Task: estimate the a hydrogen-like model (on r2SCAN's band mass) result for F incorporated on the O sublattice (F_O) in orthorhombic antiperovskite Ca3GeO (Pnma, No. 62) (remark: a hydrogen-like estimate).
Answer: EC − ED for the F donor 0.00 eV and depth of the deepest F level 0.00 eV